DFT results

harmonic transition-state theory on optB88-vdW//rev-vdW-DF2 gives H loss from cyclo[CH(O)CHCHCHCH]* to the surface, giving cyclo[CCH(O)CHCHCH]* + H*, on Ru(10-15) (remark: the same calculation in rev-vdW-DF2 missed its lab check on barriers) a log10 of the forward rate constant in s⁻¹ (200 °C) of 7.3, a log10 of the forward rate constant in s⁻¹ (300 °C) of 8.3, a log10 of the forward rate constant in s⁻¹ (400 °C) of 9.0 and a log10 of the backward rate constant in s⁻¹ (300 °C, per site at unit coverages) of 7.1. harmonic transition-state theory on optB88-vdW//rev-vdW-DF2 gives the reaction MoF2* → MoF* + F* on Mo(110) precovered with 8.0 N per nm² (1.12 nm² cell) (remark: the same calculation in rev-vdW-DF2 missed its lab check on clean surfaces' barriers; the surface itself rearranges; only an estimate, as no saddle converged) a log10 of the forward rate constant in s⁻¹ (200 °C) of 9.8, a log10 of the forward rate constant in s⁻¹ (300 °C) of 10.3, a log10 of the forward rate constant in s⁻¹ (400 °C) of 10.7 and a log10 of the backward rate constant in s⁻¹ (300 °C, per site at unit coverages) of 12.8.